{"formula": "RuSi", "sg": "Pm-3m", "case": "under a constant hydrostatic tension of 2 GPa, in shear on (110) along [001], other stresses relaxed, stress and strain counted from the hydrostatic state", "xc": "r2SCAN", "remark": "past the first instability in r2SCAN", "d(Ru–Si) of the most stretched bond at shear strain γ = 35% [Å]": 3.178}